Calculated properties

Crystal	Space group	Case	Method	Remark	Result
cubic BN	-	carbon–carbon complex (C_N–C_B), energetically preferred configuration in each charge state	HSE	not checked against measurements	change in formation energy at a hydrostatic volume change of -1.5% (charge 0) 7 meV; change in formation energy at a hydrostatic volume change of +1.5% (charge 0) -7 meV; change in formation energy at -2% biaxial strain in the (001) plane in the most favourable orientation (charge 0) 18 meV; change in formation energy at +2% biaxial strain in the (001) plane in the most favourable orientation (charge 0) -11 meV; change in formation energy at -1% strain under uniaxial stress along [110] in the most favourable orientation (charge 0) 3 meV; change in formation energy at +1% strain under uniaxial stress along [110] in the most favourable orientation (charge 0) -4 meV
aqueous-phase Si–N bond scission by F⁻/NH₄⁺ in the SiN_x model cluster Si(NH₂)₂(OH)-NH₂	-	with 3 extra water molecules treated explicitly, 1 mol L⁻¹ preassembled etchant, via an associative pathway	PBE0-D3(BJ)/SMD//B3LYP-D4	this method missed its lab check; the change with temperature is unreliable; ωB97M-V's Si-N barriers are far below those from measured etch rates	log10 of the Eyring rate per bond in s⁻¹ (80 °C, 1 mol/L of preassociated etchant) 6.2
m-HfO₂	-	tungsten–tin complex (W_Hf–Sn_Hf), charge -2, spin 1, about C1 symmetry, nucleus: O with 3 Hf at 2.15 to 2.21 Å and 1 W at 2.16 Å, 2.16 Å from the atom with the most spin	PBEsol on HSE06 geometries	-	isotropic ¹⁷O hyperfine coupling a -0.43 MHz; axial ¹⁷O hyperfine coupling b (A∥ = a + 2b) -2.02 MHz; quadrupole coupling eQVzz/h of ¹⁷O -1.56 MHz; net spin on the atom (in its Voronoi cell) 0.067 electrons
pristine (111) facet of Rh	-	ordered monolayer of the sulfonic acid C18H38O3S (R-SO3H → RSO3* + ½ H2, R = octadecyl), molecular coverage 4.6 nm⁻², 2 per periodic cell	rev-vdW-DF2	-	number of gauche bonds in the tails 0 per cell; mean number of bonds to the surface 2.5 per molecule; mean bond length from the molecule's O to the surface's Rh 2.16 Å
atomic Cl adsorbed on Co/Si-terminated CoSi(100) precovered with 15.4 H per nm²	-	1.17 nm² cell	rev-vdW-DF2	-	net Bader charge on the adsorbate -0.64 e; work function change on adsorption 0.09 eV; highest harmonic wavenumber of the adsorbate 245 cm-1
Sr,Mo-codoped polar orthorhombic ZrO₂ (Pca2₁) with 3.12% Sr and 3.12% Mo on the cation sites	-	zero stress, single Zr₃₀SrMoO₆₄ SQS, lowest-energy unconstrained switching path found, 32 f.u. reversed	HSE06 on r2SCAN+rVV10 geometries	-	calculated band gap (at the transition state) 3.6 eV
HfO₂/SiO₂ on a (001)-oriented silicon substrate	-	O atom (bonded to 4 Hf at 2.10 to 2.50 Å; 5.2 Å from the defect's centre; 3.1 Å into the amorphous HfO2 from the SiO2/HfO2 interface nearest the channel's upper face) at an O vacancy (charge 0; 4.5 Å into the amorphous HfO2 from the SiO2/HfO2 interface nearest the channel's upper face) in a stack	r2SCAN ΔSCF on HSE06 geometries	atoms' shifts narrowly missed their lab check; one small model of the interface; a final state kept from drawing electrons into an empty level; includes this model's interface dipole	core-level O 1s binding-energy shift (relative to the mean line inside the amorphous SiO2 on the channel's upper face without the defect) -1.72 eV
Zr replacing Si at the coincidence-lattice interface between Si-terminated CoSi₂(111) and Ta-terminated TaN(0001) in the WC structure	-	interfacial solute density of one atom per 0.86 nm², 7:12 surface cells in coincidence at 10.9°, TaN side strained by -2.2% and -2.2%	GGA-PBEsol	the same calculation in r2SCAN missed its lab check; an idealized interface, with no sites tried inside the TaN; the conductor would break within itself first	Rice-Wang change in the work of separation per solute atom (negative if embrittling) (solute on the CoSi2 fracture surface) 0.51 eV
thermal ALD of NiAl on Al-terminated NiAl(100) from NiCp(NO), then Al(N(CH3)2)3, then H2	-	doses: 10 Pa for 2 s then 100 Pa for 10 s then 100 Pa for 10 s, with 5 s purges	a mean-field microkinetic model on r2SCAN+rVV10//rev-vdW-DF2 (worse than guessing on published processes)	this model missed its lab check; growth from the precursor alone may be false; the precursor already loosens a ligand as it lands; the model has no sink for the precursor's carbon, so any that stays limits growth; saturation is unsure, as dense layers rebuild the surface; no growth of NiAl, with solid C favoured; that may be false, as this functional puts deposition too far uphill	net Al growth per cycle (100 °C) 0.00 atoms/nm²; net Ni growth per cycle (100 °C) 0.00 atoms/nm²
SiO₂(101) (α-cristobalite, 4.9 single silanols/nm²)	-	band of the O-H stretch of weakly hydrogen-bonded OH bonded to Si (one mode per cell) at the reacting site after the step Si-O-H* + HfCl4 → Si-O-HfCl3* + HCl (earlier: SiCl4 binds at O-H and loses Cl as HCl, then H2O replaces the grafted group's Cl with OH, releasing HCl (three times)), cell covering 1.6 square nanometres	GGA-PBEsol	not checked against measurements; the product may have lower forms; rough, from few k-points	infrared intensity (per cell, summed over both in-plane directions) 930 km/mol
bare Ir(111)	-	ordered monolayer of the thiol C11H22S (R-SH → RS* + ½ H2, R = undec-10-enyl), 4.49 molecules per nm², 2 per cell	rev-vdW-DF2	this kind of calculation missed its lab check	monolayer thickness (from the uncoated surface's top atom to the molecules', not counting H) 12.9 Å
Ru	P6₃/mmc, hexagonal	ordered alloy formed by replacing 1 out of every 16 Ru atoms with Se, neutral Ru15Se cell of symmetry Pm, in tension along [0001], other stresses relaxed	r²SCAN	run without spin, though a magnetic state lies lower at the highest stress; the cell distorts with no load, and only one orientation of that was followed	transverse strain (perpendicular to the load and to [2-1-10], at 11.2% tensile strain) -2.1 %; transverse strain (perpendicular to the load and to [2-1-10], at 12.5% tensile strain) -2.3 %
rutile cell of 16 TiO₂ formula units in which 1 In and 1 P occupy Ti sites	-	energetically most favorable arrangement found, stress-free monoclinic cell (Cm), referred to ideal rutile axes with a ≤ b	GGA-PBEsol	the same calculation in PBEsol on the r2SCAN+rVV10 structure missed its lab check	optical permittivity along a 6.62; optical permittivity along b 6.62; optical permittivity along c 8.02
gas-phase dissociation IrCp(CO)(thf)⁻ (in loosely held pieces) → Ir(CO)(thf) + Cp⁻	-	thf: tetrahydrofuran	ωB97M-V//ωB97X-D3(BJ)	not checked against measurements	dissociation energy at 0 K 1.88 eV
amorphous InGaZnO4 (cooled at 270 K/ps)	-	In atom (bonded to 6 O; 3.64 Å from the defect) at an O vacancy with one H 4.0 Å away (charge +1; as H on metal; the missing O was bonded to 1 In and 2 Zn; the metals nearest to the vacant site are Zn at 1.8 Å, In at 2.2 Å, Zn at 2.3 Å, In at 2.8 Å and Ga at 3.1 Å)	r²SCAN	not checked against measurements; a learned potential made the glass; includes a lasting rearrangement of the glass; without the cell's charged background, about 0.2 eV higher per unit of positive charge; with the core hole its sign may differ	initial-state In 1s binding-energy shift (relative to its element's mean in the defect-free film) 0.47 eV; initial-state In 1s binding-energy shift (relative to the same atom without the defect) 0.26 eV
a single Fe adatom on Zr(0001)	-	-	GGA-PBEsol	the same calculation in r2SCAN+rVV10 missed its lab check on metal adatoms; the adatom is metastable, as it's lower once it enters or rearranges the surface; functionals disagree on its spin	adsorption energy from the free atom (negative if bound) -4.913 eV